{"formula": "Ba3RhCu", "sg": "P21/m", "xc": "r2SCAN", "interband ε2 (0.5 eV)": 41, "interband ε2 (0.75 eV)": 26, "interband ε2 (1 eV)": 21, "interband ε2 (1.25 eV)": 19, "interband ε2 (1.5 eV)": 16, "interband ε2 (2 eV)": 15}
{"formula": "Ca5Ni9P7", "sg": "P-6", "xc": "r2SCAN", "interband ε2 (0.5 eV)": 39, "interband ε2 (0.75 eV)": 25, "interband ε2 (1 eV)": 29, "interband ε2 (1.25 eV)": 26, "interband ε2 (1.5 eV)": 19, "interband ε2 (2 eV)": 13}
{"formula": "VRh₆Ga", "sg": "P4/mmm", "xc": "r2SCAN", "interband ε2 (3 eV)": 19, "interband ε2 (5 eV)": 6.2}
{"formula": "Ca₃Au₄Sn", "sg": "R3̄m", "xc": "r2SCAN", "interband ε2 (0.5 eV)": 77, "interband ε2 (0.75 eV)": 46, "interband ε2 (1 eV)": 40, "interband ε2 (1.25 eV)": 34, "interband ε2 (1.5 eV)": 26, "interband ε2 (2 eV)": 21}
{"formula": "ordered Mg₂.₇₅Zn₂.₂₅Cu", "sg": "Cmmm", "xc": "r2SCAN", "interband ε2 (3 eV)": 6.1, "interband ε2 (5 eV)": 2.0}
{"formula": "AgAuZnGa", "sg": "F4̄3m", "xc": "r2SCAN", "interband ε2 (3 eV)": 12, "interband ε2 (5 eV)": 2.9}
{"formula": "Bi2Sb2Te3", "sg": "R-3m", "xc": "r2SCAN+rVV10", "interband ε2 (0.5 eV)": 44, "interband ε2 (0.75 eV)": 45, "interband ε2 (1 eV)": 46, "interband ε2 (1.25 eV)": 53, "interband ε2 (1.5 eV)": 60, "interband ε2 (2 eV)": 44}
{"formula": "Ca₇Pd₂Ag₂", "sg": "Imm2", "xc": "r2SCAN", "interband ε2 (3 eV)": 4.2, "interband ε2 (5 eV)": 2.9}
{"formula": "Hf2AuZn2", "sg": "P4/mbm", "xc": "r2SCAN", "interband ε2 (3 eV)": 13, "interband ε2 (5 eV)": 9.3}
{"formula": "Nb₃PN", "sg": "Cmcm", "xc": "r2SCAN", "interband ε2 (0.5 eV)": 132, "interband ε2 (0.75 eV)": 89, "interband ε2 (1 eV)": 56, "interband ε2 (1.25 eV)": 38, "interband ε2 (1.5 eV)": 27, "interband ε2 (2 eV)": 18}
{"formula": "RhZnSn₄", "sg": "I4/mcm", "xc": "r2SCAN", "interband ε2 (3 eV)": 20, "interband ε2 (5 eV)": 7.1}
{"formula": "SrAg₄P₂", "sg": "R3̄m", "xc": "r2SCAN", "interband ε2 (0.5 eV)": 7.7, "interband ε2 (0.75 eV)": 4.3, "interband ε2 (1 eV)": 3.7, "interband ε2 (1.25 eV)": 4.2, "interband ε2 (1.5 eV)": 6.2, "interband ε2 (2 eV)": 20}
{"formula": "AuRh₂S₄", "sg": "Fd3̄m", "xc": "r2SCAN", "interband ε2 (0.5 eV)": 11, "interband ε2 (0.75 eV)": 6.1, "interband ε2 (1 eV)": 3.1, "interband ε2 (1.25 eV)": 4.1, "interband ε2 (1.5 eV)": 11, "interband ε2 (2 eV)": 12}
{"formula": "Nb₄W₃", "sg": "Cm", "xc": "r2SCAN", "interband ε2 (3 eV)": 21, "interband ε2 (5 eV)": 26}
{"formula": "CaLaAg₂", "sg": "P4/mmm", "xc": "r2SCAN", "interband ε2 (3 eV)": 7.1, "interband ε2 (5 eV)": 4.8}
{"formula": "HfIr₄Zn₂Sn", "sg": "P4/mmm", "xc": "r2SCAN", "interband ε2 (0.5 eV)": 43, "interband ε2 (0.75 eV)": 49, "interband ε2 (1 eV)": 39, "interband ε2 (1.25 eV)": 22, "interband ε2 (1.5 eV)": 21, "interband ε2 (2 eV)": 19}
{"formula": "MgIrSn", "sg": "P4/nmm", "xc": "r2SCAN", "interband ε2 (3 eV)": 8.5, "interband ε2 (5 eV)": 11}
{"formula": "Ba₄Pt₂Ga₃", "sg": "C2/m", "xc": "r2SCAN", "interband ε2 (3 eV)": 7.2, "interband ε2 (5 eV)": 4.5}
{"formula": "Zr₂ZnGa₃", "sg": "R3̄m", "xc": "r2SCAN", "interband ε2 (0.5 eV)": 37, "interband ε2 (0.75 eV)": 39, "interband ε2 (1 eV)": 28, "interband ε2 (1.25 eV)": 27, "interband ε2 (1.5 eV)": 23, "interband ε2 (2 eV)": 27}
{"formula": "Pt2InSb", "sg": "P-6m2", "xc": "r2SCAN", "interband ε2 (0.5 eV)": 2.9, "interband ε2 (0.75 eV)": 11, "interband ε2 (1 eV)": 20, "interband ε2 (1.25 eV)": 25, "interband ε2 (1.5 eV)": 22, "interband ε2 (2 eV)": 13}
{"formula": "Ca2MgAu3", "sg": "P-3m1", "xc": "r2SCAN", "interband ε2 (0.5 eV)": 125, "interband ε2 (0.75 eV)": 54, "interband ε2 (1 eV)": 26, "interband ε2 (1.25 eV)": 14, "interband ε2 (1.5 eV)": 10, "interband ε2 (2 eV)": 8.3}
{"formula": "TiMo2Ga2", "sg": "P4/mbm", "xc": "r2SCAN", "interband ε2 (0.5 eV)": 41, "interband ε2 (0.75 eV)": 34, "interband ε2 (1 eV)": 25, "interband ε2 (1.25 eV)": 24, "interband ε2 (1.5 eV)": 26, "interband ε2 (2 eV)": 23}
{"formula": "La₂Pd₄ZnGe₃", "sg": "P4̄m2", "xc": "r2SCAN", "interband ε2 (3 eV)": 8.1, "interband ε2 (5 eV)": 6.8}
{"formula": "Ca2Rh3ZnGe4", "sg": "P-4m2", "xc": "r2SCAN", "interband ε2 (0.5 eV)": 88, "interband ε2 (0.75 eV)": 55, "interband ε2 (1 eV)": 35, "interband ε2 (1.25 eV)": 26, "interband ε2 (1.5 eV)": 17, "interband ε2 (2 eV)": 8.2}